Calculated properties

When trigonal titanium tungsten vanadium carbide (TiWVC3) [P3m1, no. 156] is calculated with DFT-PBEsol, the electronic density of states near the Fermi level (within about 0.2 eV) is 0.465 states/eV per atom. We ran PBEsol+D3(BJ) on tetragonal lanthanum indium silicide (La2InSi) [P4/mmm, no. 123] (same cell size and shape as La2InGa) and found that its electronic density of states near the Fermi level (within about 0.2 eV) is 1.011 states/eV per atom. We ran DFT-r2SCAN on orthorhombic Mo6B3C [Amm2, no. 38] and found that its electronic density of states near the Fermi level (within about 0.2 eV) is 0.476 states/eV per atom. We ran r2SCAN+rVV10 on hexagonal BaPd5 intermetallic [P6/mmm, no. 191] and found that its electronic density of states near the Fermi level (within about 0.2 eV) is 0.893 states/eV per atom.